Simulation summary

| Formula | Symmetry | System | Theory | Remark | Result | experiment |
|---|---|---|---|---|---|---|
| β-Y₂Si₂O₇ | - | - | r2SCAN+rVV10 | - | density 4.04 g/cm3; energy relative to competing phases -23 meV per atom; cohesive energy E_c 7.03 eV per atom | density = 4.02 g/cm³ (β, theoretical (X-ray) density) |
| CrAlGe | F222 | - | r2SCAN | - | cell volume per atom 14.5 Å3/atom | - |
| CsYBeTe₃ | Cmcm | - | r2SCAN | - | ε_∞ (r2SCAN) 5.77 | - |
| Mn₅Ga(041) surface | Cmmm | - | r2SCAN | - | surface energy σ 1.71 J m-2 | - |
| Os₂Si₃(102) surface | P4̄c2 | - | r2SCAN | may be polar | surface energy σ 2.04 J m-2 | - |
| MgCdZn₂Te₄ | I4̄2m | - | derived from r2SCAN and from the RPA on the volume (on r2SCAN's orbitals) | - | relative contraction on going to the RPA 1.0 % | - |
| CuAu-type InGaAs₂ | - | - | r2SCAN+rVV10 | - | density 5.50 g/cm3; energy relative to competing phases 23 meV per atom; cohesive energy E_c 3.33 eV per atom | - |
| defect chalcopyrite HgGa₂Te₄ | - | - | r2SCAN+rVV10 | - | shear modulus μ 19 GPa; Young's modulus E 47 GPa | - |
| CrMnSi₂ | P2₁ | - | r2SCAN | - | net spin moment 0.75 Bohr magnetons per atom | - |
| Ba₂Pd₁₂Ge₇ | P6̄ | - | r2SCAN | - | heat of formation -0.58 eV per atom | - |
| ZrFe₆Ga₆(001) surface | Immm | - | r2SCAN | - | surface energy σ 1.80 J m-2 | - |
| C15 NaPt2 | Fd-3m | (331) surface | r2SCAN | - | surface energy σ 1.42 J m-2 | - |
| TaZn3 | Pm-3m | - | RPA on RPBE's orbitals, for r2SCAN's lowest face | - | RPA surface energy 2.25 J m-2 | - |
| AlSiO3(OH) | P21/c | (110) surface | r2SCAN+rVV10 | perhaps lowered by a distortion | surface energy σ 1.45 J m-2 | - |
| Ti₂Co₃Pt₃ | Pmmm | - | r2SCAN | - | largest atom-resolved magnetic moment 1.65 μ_B; saturation magnetization 0.29 T; absolute spin polarisation at the Fermi level 81 %; energetic preference for ferromagnetism over the lowest-lying alternative ordering 54 meV per magnetic atom | - |
| SrMoO₃(121) surface | Imma | - | r2SCAN | - | WF 3.49 eV | - |